PET-OMat-S (machine-learned potential) gives NbWB4 (P-6m2) a Hill shear modulus of 198.3 GPa, a Young's modulus E in the Hill approximation of 484.4 GPa, a second-order elastic constant C11 of 522.1 GPa, a second-order elastic constant C12 of 120.6 GPa, a second-order elastic constant C13 of 192.7 GPa and a second-order elastic constant C33 of 563.3 GPa.

HSEsol predicts that a freestanding sheet of tin lead telluride SnPbTe2 has a calculated smallest direct gap of 1.152 eV.

revPBE+D3(BJ) predicts that the bismuth selenide Bi3Se4 (R-3m) (under uniaxial strain of +1.6% in the [11-20] direction, other dimensions fixed) has a density of states within about 0.2 eV of the Fermi energy of 0.378 states/eV per atom.

GFN1-xTB (tight binding) gives the titanium niobium nitride Ti4NbN5 (R-3m) a volume of 8.6 Å³ per atom.